Calculated properties

OH-terminated α-Al₂O₃(0001) with 15.3 bridging OH nm⁻², band of the twist of CH2 bonded to C and Si (mixed with the rock of CH3 bonded to C; one mode per cell) at the reacting site after the step O-H* + Si(nPr)Cl3 → O-Si(nPr)Cl2* + HCl, 1.4 nm² cell | DFT (PBEsol) (remark: not checked against measurements; the product may have lower forms) | infrared intensity per cell for polarization perpendicular to the surface 32 km/mol
GaN, Sn on the Ga site paired with Fe on the Ga site (SnGa–FeGa), charge +1, spin 5/2, about Cs symmetry, nucleus: Ga with 4 N at 1.94 to 1.95 Å, 3.19 Å from the atom with the most spin, mean of 2 alike | PBEsol on HSE06 geometries (remark: the isotropic part lacks core polarization) | ⁶⁹Ga isotropic hyperfine coupling 9.43 MHz | axial hyperfine coupling constant b of ⁶⁹Ga (with A∥ = a + 2b) 1.22 MHz
clean (101̄0) surface of AlN, reaction GaCl3(g) → GaCl2* + Cl* (dissociative adsorption; GaCl2 goes to the N atom and Cl to the Al atom) at two top atoms that face each other across a trough (bare Al and bare N), 1.23 nm² cell | r2SCAN+rVV10 (remark: other bonds change too) | d(Ga-N) of the new bond, product 1.96 angstrom | d(Cl-Al) of the new bond, product 2.39 angstrom
pristine NiSi(010) in the Pnma setting with b as the smallest lattice parameter, C atom (bonded to H and 2 C, and to Si of the surface) of intact adsorbed RuCp2, coverage 0.89 per nm² | RPBE ΔSCF on r2SCAN+rVV10 geometries (remark: not checked against measurements; the thin slab distorts; the surface is metastable, as it has a lower form; partly dissociated, with a bond stretched by over 18%) | E_B(C 1s) + Φ(adsorbate-free surface) − E_B(C 1s, C bonded to H, 2 C and Ru in RuCp2 gas) -1.15 eV
an extra Nb atom in amorphous Si3N4, charge +1, Fermi level at mid-gap, mean over cells' lowest sites | PBEsol on r2SCAN geometries (remark: not checked against measurements; a learned potential made the glass; the guest binds to a flaw of the glass in some cells; this method may prefer other sites) | solution energy with bulk niobium as the reference state 1.20 eV | solution energy with a gas-phase Nb atom as reference -6.50 eV
Ge(110) with top-site H termination (one H per top Ge atom) and 2.2 Cl per nm² substituted for H, removal of one surface atom as GeCl2(g), 1.36 nm² cell | RPBE//r2SCAN+rVV10 (remark: not checked against measurements; an upper bound) | energy cost of removal at the easiest site found, with any ligands abstracted from the surface 2.22 eV
ordinary-density a-SiO₂ from a bond-switching model, with one extra W atom, charge 0, mean over cells | DD-PBE0 on r2SCAN geometries (remark: not checked against measurements; the glass is a bond-switching model; a lower path may be missing; an electronic state is unsure) | migration energy barrier to a distance of 10 Å, referenced to the lowest site 3.75 eV
Ni (Fm-3m), in shear on (110) along [001], other stresses relaxed | DFT (PBEsol) (remark: past the first instability in PBEsol) | shear component of the Cauchy stress at an imposed shear strain of 32.4% 30.6 GPa | shear component of the Cauchy stress at an imposed shear strain of 33.2% 29.9 GPa | shear component of the Cauchy stress at an imposed shear strain of 35% 26.7 GPa
abstraction by H in the gas phase, Al(CH₃CH(CH₃)O)(CH₃)₂ + H → Al(CH₃CH(CH₂)O)(CH₃)₂ + H₂ | ωB97M-V//ωB97X-D3(BJ) | heat of reaction ΔH at 298 K -2.4 kJ mol⁻¹ | Gibbs free energy change for the reaction at 100 °C and 1 bar -8.7 kJ mol⁻¹ | Gibbs free energy change for the reaction at 200 °C and 1 bar -10.9 kJ mol⁻¹ | Gibbs free energy change for the reaction at 300 °C and 1 bar -13.2 kJ mol⁻¹ | Gibbs free energy change for the reaction at 400 °C and 1 bar -15.7 kJ mol⁻¹
the reaction Ir(C2H4)2(Cp)* → Ir(C2H4)2* + (Cp)* on Ir(100) | rev-vdW-DF2 (remark: DFT didn't follow the whole path) | Ir-C bond length in the transition state (breaking bond) 2.59 angstrom | magnitude of the TS imaginary frequency with the slab atoms held fixed 36 cm^-1 | net Bader charge of the adsorbate at the transition state 0.12 e | ZPVE correction to the forward barrier height -0.03 eV
bare Al(111) slab, N atom (bonded to 2 C and Zr, and to Al of the surface; one of 2 alike) of intact adsorbed Zr(NMe2)4, coverage 0.91 per nm² | r2SCAN ΔSCF on r2SCAN+rVV10 geometries (remark: not checked against measurements) | N 1s XPS chemical shift vs. N bonded to 2 C and Zr in gas-phase Zr[N(CH3)2]4 (adsorbate-free surface work function added) -0.14 eV | initial-state part of the N 1s shift (relative to N bonded to 2 C and Zr in gaseous Zr(NMe2)4, after adding the adsorbate-free surface's work function) 1.75 eV | final-state (screening) part of the N 1s shift (relative to N bonded to 2 C and Zr in gaseous Zr(NMe2)4, after adding the adsorbate-free surface's work function) -1.89 eV
amorphous Ga-Zn-O with Ga:Zn = 1:1, O atom (bonded to 1 Ga and 2 Zn; 2.96 Å from the defect) at an O vacancy with one H 2.2 Å away (charge -1; as H on metal; the missing O was bonded to 1 Ga and 3 Zn; the metals nearest to the vacant site are Zn at 1.5 Å, Zn at 1.9 Å, Zn at 2.1 Å, Ga at 2.3 Å and Ga at 3.4 Å) | LAK on r2SCAN geometries (remark: such values missed their lab check; a learned potential made the glass; the structure isn't a minimum in HSE06; metals trap two of the electrons) | ¹⁷O quadrupolar coupling constant C_Q 4.47 MHz
monoclinic HfO₂, Li interstitial paired with Ca on the Hf site (Liᵢ–Ca(Hf)), charge 0, spin 1/2, about C1 symmetry, nucleus: Hf with 7 O at 2.05 to 2.20 Å, 3.52 Å from the atom with the most spin | hybrid DFT (HSE06) (remark: this charge is never the stable one; the isotropic part lacks core polarization) | ¹⁷⁷Hf isotropic hyperfine parameter a_iso -8.95 MHz | ¹⁷⁷Hf anisotropic hyperfine parameter b (A∥ = a + 2b) 0.43 MHz
reaction Ru(cymene)(chd)* + O* → Ru(cymene)* + cyclo[CH(O)CH2CH2CHCHCH]* on Ru(10-15), chd: 1,3-cyclohexadiene, cymene: p-cymene | rev-vdW-DF2 (remark: this method missed its lab check; an adsorbate's ring lies on the surface, and has nearly left its metal; the barrier may be far too high, as the path may not begin at the reactant's lowest pose; only an estimate, as no saddle converged) | activation energy relative to the separately adsorbed reactants 1.60 eV
amorphous 10:1:1 indium-gallium-zinc oxide, In atom (bonded to 5 O; 3.09 Å from the defect) at interstitial H (charge -1; as H on metal; nearest metals In at 1.9 Å, In at 2.2 Å, Ga at 2.9 Å, Zn at 2.9 Å and In at 3.1 Å) | DFT (r2SCAN) (remark: such values missed their lab check, which had only other elements; a learned potential made the glass; usually not the lowest form at this charge) | ¹¹⁵In nuclear quadrupole coupling constant (C_Q) 232 MHz | asymmetry parameter η of the electric field gradient tensor 0.72
Mo_Al defect near the amorphous Al₂O₃/1L MoS₂ interface, 5.0 Å into the amorphous Al2O3 from interface 1, at a site bonded to 4 O, Fermi level at the VBM of monolayer MoS2, against bcc Mo and fcc Al | HSE06+D3(BJ) (remark: one site in one model; includes a wider rearrangement of the stack; a hybrid's energy for a metal is a doubtful reference; not checked against measurements) | defect formation energy in charge state +2 1.39 eV
wurtzite Al₀.₆₇Sc₀.₃₃N(0001) film sandwiched between Ti-terminated TiN(111) electrodes under short-circuit conditions, 8 cation planes thick, ordered alloy with zigzag chains of the rarer cation, rock-salt TiN strained to fit the film, abrupt single-domain model, with Ru in place of the metal of the electrode's first plane at its top interface, at the bottom electrode | RPBE on r2SCAN+rVV10 geometries (remark: the same calculation in r2SCAN+rVV10 missed its lab check; the electrode is strained by up to 5.6%; an electrode reconstructed; includes any change in the interface's bonding) | change in the interfacial barrier E_C − E_F on ferroelectric switching (P away from minus toward the electrode) -0.92 eV
fluorinated bixbyite-phase In₂O₃(111), surface F density 10.1 nm⁻², etch step *InF4 + *O + HF(g) + H2O(g) → *InF4-F + *O-H + H2O(g) (HF splitting its H-F bond over InF4 and O, with H2O as the proton's relay), 1.78 nm² cell | r2SCAN+rVV10 (remark: one edge is a state of the slab's back; the surface has many forms, and lower ones may exist) | vacuum-aligned HOMO level of the starting slab -7.67 eV | lowest unoccupied level of the slab relative to the vacuum level before reaction -6.16 eV
encounter complex in the gas-phase protolytic reaction of Al(OH)₂Cl with H₂O yielding Al(OH)₃ and HCl, singlet | r2SCAN-D4//ωB97X-D3(BJ) (remark: not checked against measurements) | ΔH_298 with respect to the isolated reactants -100.1 kJ mol⁻¹
an O vacancy holding one H in amorphous In-Al oxide (In:Al = 2:1), 5 sampled sites that can trap electrons, Fermi level at the conduction band minimum | HSE06 (relaxed in HSE06) (remark: a learned potential made the glass; not checked against measurements) | fraction of sites with stable charge state +1 100 %
gas-phase dissociative ionization e⁻ + MgCp(vinyl) → Mg(vinyl)⁺ + Cp + 2 e⁻ | PBE0-D3(BJ)//ωB97X-D3(BJ) (remark: not checked against measurements) | thermodynamic energy threshold E_thr at 0 K 10.27 eV
the gas-phase ion-pair formation e⁻ + ZrCl3(dmae) → ZrCl2(dmae)⁺ + Cl⁻ + e⁻, dmae: 2-dimethylaminoethoxo | ωB97M-V//ωB97X-D3(BJ) (remark: not checked against measurements) | thermodynamic energy threshold E_thr at 0 K 7.06 eV
GaP (F-43m) with Ge on 1.56% of the P sites (3.9×10²⁰ cm⁻³), periodic array of neutral dopants, at the undoped r2SCAN lattice, no spin-orbit coupling | DFT (r2SCAN) (remark: not checked against measurements) | valence band maximum relative to the Fermi level in the undoped crystal with the same hole density and a uniform neutralising background 0.137 eV
gaseous NiCl2(PH3), name: dichloro(phosphine)nickel | binary-encounter-Bethe (BEB) theory on G0W0 levels//ωB97X-D3(BJ) (remark: not checked against measurements) | total ionisation cross section σ_ion for 10 eV electrons 0.00245 Å² | total ionisation cross section σ_ion for 12 eV electrons 0.474 Å² | total ionisation cross section σ_ion for 15 eV electrons 2.29 Å² | total ionisation cross section σ_ion for 20 eV electrons 5.42 Å² | total ionisation cross section σ_ion for 30 eV electrons 9.77 Å² | total ionisation cross section σ_ion for 50 eV electrons 13.4 Å²